Calculated properties

Task: estimate the HSE06 result for Pb4SnSe2STe2 [Amm2].
Answer: calculated band gap Eg 0.78 eV

Task: estimate the r2SCAN+D3(BJ) result for Pt3Sb2 [Ibam].
Answer: calculated band gap Eg 0.00 eV

Q: What does HISS give for a (0001) slab of TiZn3 (about 8 Å thick)?
A: The calculated band gap Eg is 0.00 eV.

Task: estimate the mBJ result for Cu2Hg4Al2Te3Se5 [Pm].
Answer: calculated band gap Eg 0.61 eV

Q: What does LDA give for a (10-10)-oriented surface of Cd3S2Se [P63mc] (7.3 Å film)?
A: The calculated band gap Eg is 1.30 eV.

Experiment gives bulk CaI2 (P-3m1) a band gap of 6.0 eV.
Q: What does HSE12 give for a sheet of CdI2-type CaI2 [P-3m1] (1 layer)?
A: The calculated band gap Eg is 5.42 eV.

Task: estimate the HSE06 result for a (11-20)-oriented surface of Ba2Pt6AlP [R-3m] (13.1 Å film).
Answer: calculated band gap Eg 0.00 eV

Task: estimate the TM result for Ag3Br5 [C2/m].
Answer: calculated band gap Eg 0.00 eV